DFT results

PBE gives Ba3Ti2SnO9 in Pmm2 (+1.6% [100] uniaxial strain, lateral dimensions fixed) an average nearest-neighbor distance ⟨dNN⟩ of 2.142 Å, a minimum first-shell distance around Sn of 2.071 Å and a maximum distance from Sn to its first-shell neighbors of 2.122 Å.
SCAN gives ScBi2RuO6 in R3 a total magnetic moment per atom of 0.10 Bohr magnetons per atom.
r2SCAN predicts that Pb3HfNb2O9 in Cmmm (+1.2% isotropic strain within the (001) plane) has a maximum distance from Hf to its first-shell neighbors of 2.092 Å and a lattice strain perpendicular to the (001) planes of -0.731 %.
PBE0@PBE predicts that K2ReCl6 in Fm-3m (cell parameters taken from K2ReBr6) has a total magnetic moment per atom of 0.33 Bohr magnetons per atom.